{"formula": "Mo6SnSe8", "sg": "R-3", "case": "Ga substituting for Sn, 1 in 4", "xc": "r2SCAN", "density of states N(E) averaged over approximately EF ± 0.4 eV [states/eV per atom]": 0.452}